Computed values

With PBEsol, we obtain for a (10-10) surface slab of rubidium(I) oxide (around 14 Å in thickness) a lattice constant a of 4.142 Å, a unit-cell edge length b of 14.66 Å, an average nearest-neighbor distance of 2.662 Å and a thickness t measured between outermost atomic centres of 13.41 Å.
With r2SCAN, we obtain for the (11-20) surface of BaIr (R-3m) (4.4 Å film) a magnetic moment per atom of 0.0 μB per atom.
With LDA, we obtain for the (001) surface of Mg5ZnGa6 (Immm) (6.3 Å film) a workfunction of 4.1 eV.
With r2SCAN, we obtain for Ru16SiGe (C2/m) a volume per atom of 14 Å3/atom.
With LDA, we obtain for Ga substituting for Mo in beta-MoB2 (R-3m) (1 in 8) a DOS near EF (about ±0.4 eV) of 0.244 states/eV per atom.
With PBEsol, we obtain for substitutional Rh on the Ir site in ErIr2Si2 (I4/mmm) (with 25% rhodium) a DOS near EF (about ±0.4 eV) of 1.186 states/eV per atom, a spin polarization near EF of -73.26 %, a total spin magnetic moment of the cell of 4.953 μB and a largest on-site spin moment of 2.543 μB.
With HISS+SOC, we obtain for TiNb2Mo3 (010) (Amm2) (t_film = 9.1 Å) a DOS near EF (about ±0.2 eV) of 0.765 states/eV per atom.
Calculations on a neutral Ge-on-As antisite defect (site 4 of 4) in a sheet of germanium diarsenide (48-site supercell) with LDA (remark: doubtful: the moment doesn't fit the electron count, so bands are partly filled on this k-mesh) yield a total spin magnetic moment of the cell of 0.500 μB and a largest on-site spin moment of 0.236 μB.
Calculations on HfMn4P2 (P42/mnm) with PBEsol+DMFT yield a calculated VBM–CBM gap of 0.0 eV.
With r2SCAN, we obtain for the neutral Li vacancy in LiAg3Br4 (I-42m) (32-site supercell) an average outward displacement of the defect's nearest neighbors of -0.064 Å and a largest displacement magnitude among host-lattice atoms of 0.108 Å.
Calculations on Mg6Si2SO (C2/m) with PBEsol (remark: doubtful: the cell and its end members may not have kept one structure) yield a ΔH_mix relative to Mg3SiO (Imma) and Mg3SiS (Imma) of 37.09 meV per atom.
With HSE06, we obtain for Mn6ZnGeN2 (P4/mmm) a largest on-site spin moment of 3.579 μB.
With PET-OMat-S (machine-learned potential), we obtain for the neutral Ag self-interstitial in RbAg3Se2 (P-3m1) (36 atoms per supercell, pure elements as reference) a formation energy of 0.7 eV.
When UBiTe (P4/nmm) is measured, a = 4.434, c = 9.157 Å (ZrSiS type). Calculations on UBiTe (P4/nmm) with PBEsol yield a lattice constant a of 4.350 Å and a unit cell dimension c of 8.917 Å.
Calculations on the (10-10) surface of MgY2Rh3 (P-3m1) (8.1 Å film) with r2SCAN yield an average nearest-neighbor distance of 2.718 Å, a vertical distance between the film's topmost and bottommost nuclei of 6.804 Å and a shortest interatomic distance d_min of 2.644 Å.
Calculations on substitutional Br on the Te site (site 1 of 3) in MgHg2Te3 (Cc) (1 in every 18 substituted) with HSE06 (remark: doubtful: it includes the strain energy of another functional's geometry) yield a substitutional energy of 0.2 eV.
Calculations on substitutional vanadium on the Ge site (6-fold site) in CaGe2O5 (Pbam) (1 in every 8 substituted) with HSE06 (remark: doubtful) yield a calculated largest energy gap near the Fermi level of 3.539 eV.
With HSE06, we obtain for the (100) surface of Cs2MgCl4 (I4/mmm) (10.1 Å film) a calculated minimum vertical band gap of 5.739 eV.
Calculations on Cu3BiTe4 (Fmm2) with BLYP yield a calculated VBM–CBM gap of 0.0 eV.
Calculations on Sr2HfTe4 (010) (Pbam) (t_film = 13.1 Å) with PBEsol yield an E_vac − E_VBM of 4.5 eV.
With r2SCAN, we obtain for substitutional Cu on the Cr site in L12 CrPt3 (Pm-3m) (1 in every 8 substituted) (remark: doubtful) a total spin magnetic moment of the cell of 20.49 μB.
Calculations on Fr2NbSeBr5 (100) (I4mm) (t_film = 3.8 Å) with r2SCAN yield a CBM depth below vacuum of 4.4 eV.
Calculations on substitutional Ga on the Ge site (site 2 of 2) in GeNO2 (Pm) (1 in every 8 substituted) with r2SCAN+D3(BJ) yield a total spin magnetic moment of the cell of 1 μB and a largest on-site spin moment of 0.689 μB.
With r2SCAN, we obtain for CaIrGaAl (001) (C2/m) (t_film = 14.2 Å) a DOS near EF (about ±0.2 eV) of 0.409 states/eV per atom.
Calculations on a neutral Rh-on-Sc antisite defect (site 3 of 3) in Sc5Rh4Sn (P4/mmm) (40 atoms per supercell, pure elements as reference) with r2SCAN (remark: doubtful) yield a formation energy of 1.5 eV.
Calculations on substitutional W on the Pb site in plumbic oxide (Pnma) (1 in every 8 substituted) with HSE06 (remark: doubtful: the cell isn't fully relaxed) yield a DOS near EF (about ±0.4 eV) of 0.049 states/eV per atom.
With PBEsol, we obtain for a neutral Pd interstitial in Ba6Pt2PdAu (R3) (30-atom cell, from the pure elements) a formation energy of -0.5 eV.
With r2SCAN-L, we obtain for Sc4Nb4BiAs3 (Amm2) a DOS near EF (about ±0.4 eV) of 0.692 states/eV per atom.
With r2SCAN+D3(BJ), we obtain for In5GaTeSe5 (P3m1) a calculated largest energy gap near the Fermi level of 0.609 eV and a calculated ε(lowest unoccupied) − ε(highest occupied) of 0.609 eV.
With PBEsol, we obtain for the neutral O vacancy (next to 4 La) in La6ZrO12 (R-3) (38 atoms per supercell, pure elements as reference) a formation energy of -0.4 eV.
Calculations on the (100) surface of Gd2Pd2In (P4/mbm) (3.8 Å film) with PBEsol+SOC yield a workfunction of 3.0 eV.
With MACE-MPA-0 (machine-learned potential), we obtain for substitutional vanadium on the Ti site in Ti2NbAl9 (I4/mmm) (1 in every 8 substituted) a substitutional energy of 0.6 eV.